At the r²SCAN level, N32Zr31 (Pm-3m) shows a heat of formation of -1.92 eV/atom.

At the r²SCAN+rVV10 level, Bi2MnS4 (C2/m) shows a heat of formation of -0.64 eV/atom.

At the r²SCAN level, N11Ti9 (P4/mmm) shows a heat of formation of -1.71 eV/atom.

According to r²SCAN, BaGa2Nb2O12Sr3 (P4/nmm) has a heat of formation of -2.96 eV/atom.

At the r²SCAN level, RuTe2Ti6 (P-62m) shows a heat of formation of -0.48 eV/atom.

In the lab, EuO (Fm-3m) shows a formation enthalpy of -592 kJ/mol (298 K). At the r²SCAN level, rock-salt europium monoxide shows a heat of formation of -3.04 eV/atom.

At the r²SCAN level, ZnGe3O7 (P-1) shows a heat of formation of -1.72 eV/atom.

At the r²SCAN level, N3TbW (Iba2) shows a heat of formation of -1.18 eV/atom.

According to r²SCAN, Gd8O24V7 (P-1) has a heat of formation of -3.26 eV/atom.

According to rev-vdW-DF2, In2IrSr (Cmcm) has a heat of formation of -0.43 eV/atom.

According to r²SCAN, Ba2Ca13In3Pt6 (C2/m) has a heat of formation of -0.76 eV/atom.

According to r²SCAN, MgO6Sn2Sr (P4_2/nmc) has a heat of formation of -2.35 eV/atom.